DFT results

Cs₂Hg₃SiTe₆ in C2/c, temperature: 300
functional: Boltzmann equation in r²SCAN
mean width of the phonons, as a share of their frequency, in r2SCAN at 300 K: 20.9 %

Y4Si12O5 in P-3m1, temperature: 300
functional: Boltzmann equation in r²SCAN
mean width of the phonons, as a share of their frequency, in r2SCAN at 300 K: 2.6 %
share of the lattice thermal conductivity that is tunnelling between modes at 300 K by the Boltzmann equation in r2SCAN: 6.79 %

cesium molybdenum bromide (CsMoBr₄) in P2/m
functional: Boltzmann equation in r²SCAN
mean width of the phonons, as a share of their frequency, in r2SCAN at 300 K: 9.9 %

SrTeO3 in C2/m, temperature: 300
functional: Boltzmann equation in r²SCAN
mean width of the phonons, as a share of their frequency, in r2SCAN at 300 K: 4.1 %
share of the lattice thermal conductivity that is tunnelling between modes in r2SCAN at 300 K: 38 %

PbNd3Sn3TaO14 in P3121, temperature: 300
functional: Boltzmann equation in r²SCAN
mean width of the phonons, as a share of their frequency, in r2SCAN at 300 K: 3.8 %
share of the lattice thermal conductivity that is tunnelling between modes at 300 K by the Boltzmann equation in r2SCAN: 43.00 %

Cu2Mn3S4 in Cc, temperature: 300
functional: Boltzmann equation in r²SCAN
mean width of the phonons, as a share of their frequency, in r2SCAN at 300 K: 3.1 %
share of the lattice thermal conductivity that is tunnelling between modes in r2SCAN at 300 K: 10 %

calcium cobalt nitride (CaCoN) in P4₂/mmc, temperature: 300
functional: Boltzmann equation in r²SCAN
mean width of the phonons, as a share of their frequency, in r2SCAN at 300 K: 1.0 %
share of the lattice thermal conductivity that is tunnelling between modes at 300 K by the Boltzmann equation in r2SCAN: 1.77 %

RbBaIn₂(PO₄)₃ in P2₁3, temperature: 300
functional: Boltzmann equation in r²SCAN
mean width of the phonons, as a share of their frequency, in r2SCAN at 300 K: 18.8 %

SrCaCo2N2 in P-4m2, temperature: 300
functional: Boltzmann equation in r²SCAN
mean width of the phonons, as a share of their frequency, in r2SCAN at 300 K: 1.0 %
share of the lattice thermal conductivity that is tunnelling between modes at 300 K by the Boltzmann equation in r2SCAN: 1.35 %

cesium rubidium chromium telluride (Cs₂Rb₈Cr₁₁Te₁₆) in Cm, temperature: 300
functional: Boltzmann equation in r²SCAN
mean width of the phonons, as a share of their frequency, in r2SCAN at 300 K: 5.0 %
share of the lattice thermal conductivity that is tunnelling between modes in r2SCAN at 300 K: 39 %

La₃Ag₃Sc₄Ge₆O₂₄ in I4₁22, temperature: 300
functional: Boltzmann equation in r²SCAN
mean width of the phonons, as a share of their frequency, in r2SCAN at 300 K: 2.6 %
share of the lattice thermal conductivity that is tunnelling between modes at 300 K by the Boltzmann equation in r2SCAN: 33.94 %

Ca₃Al₂Si₂Te₂ in R3̄m, temperature: 300
functional: Boltzmann equation in r²SCAN
mean width of the phonons, as a share of their frequency, in r2SCAN at 300 K: 1.0 %
share of the lattice thermal conductivity that is tunnelling between modes at 300 K by the Boltzmann equation in r2SCAN: 3.13 %

Tl₂MgNiAl₁₄F₄₈ in R3m, temperature: 300
functional: Boltzmann equation in r²SCAN
mean width of the phonons, as a share of their frequency, in r2SCAN at 300 K: 1.9 %
share of the lattice thermal conductivity that is tunnelling between modes at 300 K by the Boltzmann equation in r2SCAN: 31.35 %

LaZnSbO in P4/nmm, temperature: 300
functional: Boltzmann equation in r²SCAN
mean width of the phonons, as a share of their frequency, in r2SCAN at 300 K: 2.6 %
share of the lattice thermal conductivity that is tunnelling between modes at 300 K by the Boltzmann equation in r2SCAN: 3.61 %

LaBi₃Ge₃Se₉S₃ in R3c, temperature: 300
functional: Boltzmann equation in r²SCAN
mean width of the phonons, as a share of their frequency, in r2SCAN at 300 K: 3.9 %
share of the lattice thermal conductivity that is tunnelling between modes in r2SCAN at 300 K: 49 %

NaCoMnGeO₆ in P312, temperature: 300
functional: Boltzmann equation in r²SCAN
mean width of the phonons, as a share of their frequency, in r2SCAN at 300 K: 1.2 %
share of the lattice thermal conductivity that is tunnelling between modes at 300 K by the Boltzmann equation in r2SCAN: 2.14 %

zirconium tantalum oxide (Zr₆Ta₂O₁₇) in Ima2, temperature: 300
functional: Boltzmann equation in r²SCAN
mean width of the phonons, as a share of their frequency, in r2SCAN at 300 K: 1.9 %
share of the lattice thermal conductivity that is tunnelling between modes in r2SCAN at 300 K: 22 %

radium indium selenide (RaIn₄Se₇) in P3₁, temperature: 300
functional: Boltzmann equation in r²SCAN
mean width of the phonons, as a share of their frequency, in r2SCAN at 300 K: 13.7 %

SrCoN in P4/mmm, temperature: 300
functional: Boltzmann equation in r²SCAN
mean width of the phonons, as a share of their frequency, in r2SCAN at 300 K: 1.0 %
share of the lattice thermal conductivity that is tunnelling between modes at 300 K by the Boltzmann equation in r2SCAN: 0.22 %

barium lead magnesium fluoride (BaPbMg₃F₁₀) in C2/m, temperature: 300
functional: Boltzmann equation in r²SCAN
mean width of the phonons, as a share of their frequency, in r2SCAN at 300 K: 9.0 %

dysprosium tungsten oxide (Dy₆WO₁₂) in P2₁/c, temperature: 300
functional: Boltzmann equation in r²SCAN
mean width of the phonons, as a share of their frequency, in r2SCAN at 300 K: 5.8 %
share of the lattice thermal conductivity that is tunnelling between modes at 300 K by the Boltzmann equation in r2SCAN: 71.71 %

cadmium tellurite in Pbca, temperature: 300
functional: Boltzmann equation in r²SCAN
mean width of the phonons, as a share of their frequency, in r2SCAN at 300 K: 3.9 %
share of the lattice thermal conductivity that is tunnelling between modes in r2SCAN at 300 K: 32 %

BaB₂C₈ in Cm, temperature: 300
functional: Boltzmann equation in r²SCAN
mean width of the phonons, as a share of their frequency, in r2SCAN at 300 K: 1.0 %
share of the lattice thermal conductivity that is tunnelling between modes at 300 K by the Boltzmann equation in r2SCAN: 1.05 %

NaCaLaZn₃O₆ in P2₁2₁2₁, temperature: 300
functional: Boltzmann equation in r²SCAN
mean width of the phonons, as a share of their frequency, in r2SCAN at 300 K: 8.0 %